formula; space group; case; functional; remark; result
SnSi5; P3m1; -; r²SCAN; -; electronic DOS in a window of about ±0.4 eV centered on the Fermi energy 0.082 states/eV per atom
Ta4HfB6; P2/m; -; r²SCAN; -; electronic DOS in a window of about ±0.4 eV centered on the Fermi energy 0.172 states/eV per atom
Co2WSi2; Fmmm; -; LDA; -; electronic DOS in a window of about ±0.4 eV centered on the Fermi energy 0.721 states/eV per atom
BaSi2; P6/mmm; neutral Zn at an interstitial site (Zn_i), 36-atom cell; r2SCAN+SOC; -; electronic DOS in a window of about ±0.4 eV centered on the Fermi energy 0.476 states/eV per atom
Ti3Ir2PdZnIn2; Amm2; -; MS2; -; electronic DOS in a window of about ±0.4 eV centered on the Fermi energy 0.550 states/eV per atom
SnZrNb2S8; P2/m; -; HSE06+D3(BJ); -; electronic DOS in a window of about ±0.4 eV centered on the Fermi energy 0.340 states/eV per atom
MgRhZn; I4mm; Ag-on-Mg substitution (Ag_Mg), 1 in 9; PBEsol; -; electronic DOS in a window of about ±0.4 eV centered on the Fermi energy 0.308 states/eV per atom
SrCu2O3; Cmmm; C-on-O substitution (C_O) (6-fold site), 5.56% C; r2SCAN+rVV10; -; electronic DOS in a window of about ±0.4 eV centered on the Fermi energy 0.381 states/eV per atom
CuAg3Br2Cl6; Cm; -; r2SCAN+D3(BJ); doubtful: a missing or small moment may come from starting with too little spin, or none; electronic DOS in a window of about ±0.4 eV centered on the Fermi energy 0.622 states/eV per atom
Cu2Te; C2/m; neutral vacant Cu site (Va_Cu) (9-fold site), 24-atom cell; rVV10; -; electronic DOS in a window of about ±0.4 eV centered on the Fermi energy 0.290 states/eV per atom
Ca3Ni4Si4; I-43m; neutral vacant Si site (Va_Si), 33-atom cell; HSE06; -; electronic DOS in a window of about ±0.4 eV centered on the Fermi energy 0.381 states/eV per atom
In6Al7; R-3m; neutral vacant Al site (Va_Al) (12-fold site), 26-atom cell; mBEEF; -; electronic DOS in a window of about ±0.4 eV centered on the Fermi energy 0.396 states/eV per atom
CoSiGe; P4/nmm; -; LDA; -; electronic DOS in a window of about ±0.4 eV centered on the Fermi energy 0.466 states/eV per atom
Ni2In3; P-3m1; -; LDA; -; electronic DOS in a window of about ±0.4 eV centered on the Fermi energy 0.352 states/eV per atom
Y6PSe3S2; C2/m; -; HISS; -; electronic DOS in a window of about ±0.4 eV centered on the Fermi energy 0.308 states/eV per atom
CaZnAl; C2/m; Mg-on-Zn substitution (Mg_Zn), 1 in 12; r²SCAN; -; electronic DOS in a window of about ±0.4 eV centered on the Fermi energy 0.439 states/eV per atom
NbGe2; P3212; vanadium-on-Nb substitution, 1 in 9; HSE06; -; electronic DOS in a window of about ±0.4 eV centered on the Fermi energy 0.298 states/eV per atom
PtCuAl4; C2/m; -; TM; -; electronic DOS in a window of about ±0.4 eV centered on the Fermi energy 0.345 states/eV per atom
W5Mo7; C2/m; Mn-on-W substitution (Mn_W) (next to 6 Mo and 2 W), 1 in 15; HSE06; -; "electronic DOS in a window of about ±0.4 eV centered on the Fermi energy 0.399 states/eV per atom; degree of spin polarisation around EF 3.03 %; maximum local spin moment 3.954 μ_B"
Ca2TaPt3Si4; C222; Ni-on-Pt substitution (Ni_Pt) (4-fold site), 1 in 9; HSE06; -; electronic DOS in a window of about ±0.4 eV centered on the Fermi energy 0.313 states/eV per atom
Ta6Nb; R-3; -; r²SCAN; -; electronic DOS in a window of about ±0.4 eV centered on the Fermi energy 1.297 states/eV per atom
Heusler MnCo2Si; -; Au-on-Si substitution (Au_Si), 25% Au; LDA; -; "electronic DOS in a window of about ±0.4 eV centered on the Fermi energy 0.704 states/eV per atom; degree of spin polarisation around EF 30.54 %; total magnetization of the cell 17.52 μ_B; maximum local spin moment 2.839 μ_B"
Hf3ZrS5Te3; P3m1; -; r2SCAN+D3(BJ); -; electronic DOS in a window of about ±0.4 eV centered on the Fermi energy 0.199 states/eV per atom
MoAl2; Cmcm; neutral O at an interstitial site (O_i), 36-atom cell; HISS; -; electronic DOS in a window of about ±0.4 eV centered on the Fermi energy 0.148 states/eV per atom
Hf2Ir5Pt; Pbam; -; vdW-DF-C09; -; electronic DOS in a window of about ±0.4 eV centered on the Fermi energy 0.603 states/eV per atom
MgGa; P-1; Cd-on-Ga substitution (Cd_Ga), 1 in 16; r²SCAN; -; electronic DOS in a window of about ±0.4 eV centered on the Fermi energy 0.300 states/eV per atom
Co2PtCu4Al3; P3m1; neutral Pt antisite on the Al site (Pt_Al) (11-fold site), 30-atom cell; r2SCAN+rVV10; -; "electronic DOS in a window of about ±0.4 eV centered on the Fermi energy 0.480 states/eV per atom; degree of spin polarisation around EF -28.48 %; total magnetization of the cell 10.01 μ_B; maximum local spin moment 1.823 μ_B"
Mg9In4; I4/m; Ca-on-Mg substitution (Ca_Mg) (site 3 of 3), 1 in 27; HSE12s; -; electronic DOS in a window of about ±0.4 eV centered on the Fermi energy 0.358 states/eV per atom
Sc3AuIn2; P4/mmm; Sn-on-In substitution (Sn_In), 1 in 8; PBEsol; -; electronic DOS in a window of about ±0.4 eV centered on the Fermi energy 0.866 states/eV per atom
Co2NiAgAl4; Cmmm; neutral Al antisite on the Ni site (Al_Ni), 32-atom cell; HSE06; -; electronic DOS in a window of about ±0.4 eV centered on the Fermi energy 0.309 states/eV per atom
Bi3SeS3; P21/m; P-on-Se substitution (P_Se), 1 in 4; r²SCAN; -; electronic DOS in a window of about ±0.4 eV centered on the Fermi energy 0.267 states/eV per atom
TiV2Mn; Immm; -; v2-sregTM; -; electronic DOS in a window of about ±0.4 eV centered on the Fermi energy 1.018 states/eV per atom